Simulation summary

Compound & Symmetry & Method & Result \\
\hline
AuTaSbS5 & P-1 & r²SCAN+rVV10 & ρ_calc 5.65 g/cm3; E_compound − E_competing phases 66 meV per atom; E_coh per atom 4.32 eV/atom \\
Ir2SrO5 & P4bm, tetragonal & r²SCAN & ρ_calc 9.23 g/cm3; E_compound − E_competing phases 213 meV per atom; E_coh per atom 5.08 eV/atom; DOS at EF 0.34 per eV per atom \\